First-principles data

* NH2/NH-terminated amorphous Si3N4 (4.3 NH2/nm², 4.3 NH/nm²), MoO2Cl2 adsorbed on a full inhibitor layer of butyltrihydroxysilane (bound by Si(nBu)(OH)3 + NH2* → SiC4H11O3* + NH3; 3.4 per nm²), less one molecule per cell,, 1.16 nm² supercell, gas pressure 10 Pa: transition-state theory on r2SCAN+rVV10 (remark: not checked against measurements; one patch of a glass that a learned potential made; the reference layer relaxed to a lower form; the slab has a lower form; with estimated vibrations) log10(equilibrium coverage) of the molecularly adsorbed species at 400 °C, as a fraction of sites and with reactions neglected -4.5
* Ru (0001), bare, bis(cyclopentadienyl)ruthenium adsorbed on a full inhibitor layer of acetylacetone (enol) (bound by Hacac → C5H7O2* + ½ H2; 2.5 per nm²), less one molecule per cell,, 1.57 nm² supercell, gas pressure 10 Pa: transition-state theory on rev-vdW-DF2//r2SCAN+rVV10 (remark: not checked against measurements; with estimated vibrations) log10(equilibrium coverage) of the molecularly adsorbed species at 250 °C, as a fraction of sites and with reactions neglected -6.8
* amorphous Al2O3 with 7.2 OH per nm², tricarbonyl(trimethylenemethane)ruthenium adsorbed on a full inhibitor layer of bis(dimethylamino)dimethylsilane (bound by SiMe2(NMe2)2 + H* → SiC4H12N* + C2H7N; 1.8 per nm²), less one molecule per cell,, 1.11 nm² cell, gas at 10 Pa: transition-state theory on rev-vdW-DF2//r2SCAN+rVV10 (remark: not checked against measurements; one patch of a glass that a learned potential made; the slab has a lower form; with estimated vibrations) log10(equilibrium coverage) of the molecularly adsorbed species at 250 °C, as a fraction of sites and with reactions neglected -7.9
* Cu (111), bare, tricarbonyl(cycloheptatriene)molybdenum adsorbed, 0.88 nm² supercell, gas pressure 10 Pa: transition-state theory on optB88-vdW//r2SCAN+rVV10 (remark: not checked against measurements; the adsorbed molecule has a nearly broken bond) log10(equilibrium coverage) of the molecularly adsorbed species at 250 °C, as a fraction of sites and with reactions neglected -6.1
* amorphous SiO2 with 4.1 OH per nm², tetrakis(dimethylamido)molybdenum adsorbed on a full inhibitor layer of acetic acid (bound by AcOH + OH* → C2H3O2* + H2O; 3.4 per nm²), 1.45 nm² cell, gas at 10 Pa: transition-state theory on optB88-vdW//r2SCAN+rVV10 (remark: not checked against measurements; one patch of a glass that a learned potential made; the slab has a lower form; with estimated vibrations) log10(equilibrium coverage) of the molecularly adsorbed species at 250 °C, as a fraction of sites and with reactions neglected -9.1
* amorphous HfO2 with 6.7×10¹⁴ OH/cm², isopropoxodimethylaluminium adsorbed, 1.19 nm² supercell, gas pressure 10 Pa: transition-state theory on optB88-vdW//r2SCAN+rVV10 (remark: not checked against measurements; includes a rearrangement of the surface; one patch of a glass that a learned potential made) log10(equilibrium coverage) of the molecularly adsorbed species at 250 °C, as a fraction of sites and with reactions neglected 0.0
* W (110), bare, bis(tert-butylimido)bis(dimethylamido)molybdenum adsorbed on a full inhibitor layer of butanal (bound by butanal → C4H7O* + ½ H2; 4.0 per nm²), 1.48 nm² supercell, gas pressure 10 Pa: transition-state theory on optB88-vdW//r2SCAN+rVV10 (remark: not checked against measurements; with estimated vibrations) log10(equilibrium coverage) of the molecularly adsorbed species at 250 °C, as a fraction of sites and with reactions neglected -7.2